{"compound": "low-density a-InGaZnO4 (ρ = 5.53 g/cm³)", "system": "O atom (bonded to 1 In, 1 Ga and 2 Zn; 3.89 Å from the defect) at an O vacancy (charge +2; the missing O was bonded to 3 In and 1 Zn; nearest metals In at 2.2 Å, In at 2.4 Å, In at 2.8 Å, In at 3.3 Å and Zn at 3.5 Å)", "method": "r2SCAN meta-GGA", "remark": "not checked against measurements; a learned potential made the glass; includes a lasting rearrangement of the glass; without the cell's charged background, about 0.2 eV higher per unit of positive charge; with the core hole its sign may differ", "initial-state O 1s binding-energy shift (relative to its element's mean in the defect-free film) [eV]": 0.40, "initial-state O 1s binding-energy shift (relative to the same atom without the defect) [eV]": -0.17}